Simulation summary

ZrSc₂Mg in #123; r2SCAN+SOC; density of states within about 0.4 eV of the Fermi level: 1.009 states/eV per atom